Computed values

Formula	Symmetry	Theory	Bulk modulus [GPa]
V2BC	Cmcm	r²SCAN	282
SnBi₃As₆	R3m, no. 160	r2SCAN+rVV10	44
PtSi₂As₂	P2₁/c, no. 14	r2SCAN+rVV10	125
Tl₂HgS₄	I4̄2m, no. 121	r2SCAN+rVV10	34